Calculated properties

Q: What does r²SCAN+rVV10 give for BaZnSe2 (Pnma, orthorhombic)?
A: The mass per unit volume is 5.39 g/cm^3 and the atomization energy per atom is 3.91 eV/atom.

Q: What does r²SCAN+rVV10 give for Re3SiAs6 (Fmm2)?
A: The mass per unit volume is 10.46 g/cm^3 and the atomization energy per atom is 4.91 eV/atom.

Q: What does r²SCAN+rVV10 give for Nb2S (P4/nmm, tetragonal)?
A: The heat of formation is -0.79 eV/atom.

Q: What does DFT-PBE give for Ni5BSe2 (I4/mcm, tetragonal)?
A: The mass per unit volume is 7.82 g/cm^3, the energy relative to competing phases is 210 meV per atom, the atomization energy per atom is 4.48 eV/atom and the density of states at the Fermi level is 0.54 per eV per atom.

Task: estimate the DFT-HSE06 result for CsCu3S2 (P-3m1, trigonal).
Answer: calculated electronic band gap 2.85 eV

Q: What does DFT-PBE give for Lu3Y2P4 (R-3m, rhombohedral)?
A: The net magnetization is 0.00 μ_B/atom.

Q: What does PBEsol, quasi-harmonic to first order give for U4ZrC3 (R-3m, rhombohedral)?
A: The mean linear thermal expansivity at 300 K calculated with the PBEsol functional is 5.4 ×10⁻⁶ K⁻¹, the mean linear CTE (300–1000 K, PBEsol) is 6.2 ×10⁻⁶ K⁻¹, the Grüneisen γ (PBEsol, 300 K) is 1.54 and the α_V B_T (300 K, PBEsol) is 3.84 MPa/K.

Task: estimate the DFT-r2SCAN result for LiCu3Tc2O6 (C2/m, monoclinic).
Answer: net magnetization 0.00 μ_B/atom

Task: estimate the DFT-r2SCAN result for Na2Te (Fm-3m, cubic).
Answer: net magnetization 0.00 μ_B/atom

Task: estimate the DFT-PBE result for W2Mo2ReC5 (P-6m2, hexagonal).
Answer: heat of formation -0.08 eV/atom

Q: What does DFT-PBE give for HgTa2O6 (Cmc21, orthorhombic)?
A: The mass per unit volume is 9.19 g/cm^3, the energy relative to competing phases is 49 meV per atom and the atomization energy per atom is 6.14 eV/atom.

Task: estimate the r²SCANh result for Li3NbS4 (I-42m, tetragonal).
Answer: heat of formation -1.36 eV/atom